DFT results

| Crystal | System | Functional | Change in the cation's energy on relaxing from the neutral's geometry [eV] | Change in the anion's energy on relaxing from the neutral's geometry [eV] |
|---|---|---|---|---|
| gaseous Ir(CNMe) | name: (methyl isocyanide)iridium | ωB97M-V//ωB97X-D3(BJ) | -0.13 | -0.52 |